{"formula": "MgMn2Cl6", "sg": "C2/m", "xc": "hybrid DFT (HSE06)", "remark": "not the ground state; doubtful: it includes the strain energy of another functional's geometry", "enthalpy of formation [eV atom⁻¹]": -1.74}
{"formula": "tetragonal CaMgCu intermetallic", "sg": "P4/nmm, tetragonal", "case": "(100) facet, 16.9 Å thick film", "xc": "SG4", "electron work function [eV]": 3.04}
{"formula": "TiPdIn", "sg": "P63/mmc", "case": "(10-10) surface, 4.0 Å film", "xc": "r²SCAN+D3(BJ)", "E_surf [J/m2]": 1.91}
{"formula": "monoclinic Au4Ag3In2 intermetallic", "sg": "C2/m, monoclinic", "xc": "PET-MAD-S 1.6 (machine-learned potential)", "enthalpy of formation [eV atom⁻¹]": -0.11}
{"formula": "anti-ThCr2Si2-type Gd2BiO2", "case": "(100) facet, 7.7 Å thick film", "xc": "DFT (PBEsol)", "⟨d_NN⟩ [Å]": 2.365, "extent of the slab's atomic coordinates along the surface normal [Å]": 5.899, "minimum distance between any two atoms [Å]": 2.125}
{"formula": "rhombohedral Sc2Ge3S3Te3", "sg": "R3m, rhombohedral", "case": "substitutional Mg impurity at the Sc site (3-fold site), site fraction 1/6", "xc": "DFT (LDA)", "remark": "doubtful: it includes the strain energy of another functional's geometry", "energy of substitution [eV]": 1.26}
{"formula": "beta-thorium disilicide", "case": "(10-11) facet, 10.7 Å thick film", "xc": "GAM", "electron work function [eV]": 3.80}
{"formula": "rhombohedral cadmium zinc telluride CdZn5Te6", "sg": "R3, rhombohedral", "case": "neutral vacancy on the Te sublattice (site 1 of 4), pure-element reservoirs, 24-atom supercell", "xc": "r²SCAN+SOC", "remark": "doubtful: it includes the strain energy of another functional's geometry", "formation energy [eV]": 2.96}
{"formula": "tetragonal TiAgZnIn intermetallic", "sg": "P4mm, tetragonal", "xc": "r²SCAN+SOC", "remark": "doubtful: it includes the strain energy of another functional's geometry", "enthalpy of formation [eV atom⁻¹]": -0.14}
{"formula": "Ba2CaAu", "sg": "R3m", "case": "(11-20) surface, 8.9 Å film", "xc": "hybrid DFT (HSE06)", "electron work function [eV]": 2.35}
{"formula": "tetragonal CuAsO4", "sg": "I4_1md, tetragonal", "xc": "DFT (PBEsol)", "calculated bandgap [eV]": 0.00}
{"formula": "LaPd6Bi", "sg": "P4/mmm", "case": "Au substituting for Pd (next to 4 La and 8 Pd), 1 in 24", "xc": "hybrid DFT (HSE06)", "DOS within ~0.4 eV of E_F [states/eV per atom]": 0.289}
{"formula": "tetragonal barium titanium nitride BaTiN2", "sg": "P4/nmm, tetragonal", "xc": "DFT (r2SCAN)", "unit-cell parameter a [Å]": 3.985, "lattice parameter c [Å]": 8.041}
{"formula": "monoclinic Sn3SiO8", "sg": "P2/m, monoclinic", "xc": "MACE-MPA-0+D3(BJ) (machine-learned potential)", "mean atomic volume [A^3/atom]": 11.2}
{"formula": "monoclinic Sn3S4Se2", "sg": "C2/m, monoclinic", "case": "2D sheet, 2-layer-thick film", "xc": "rev-vdW-DF2", "ionization energy [eV]": 6.29}
{"formula": "ZnTa2O6", "sg": "P42/mnm", "case": "Ru substituting for Zn, 1 in 4", "xc": "DFT (PBEsol)", "energy of substitution [eV]": 2.48}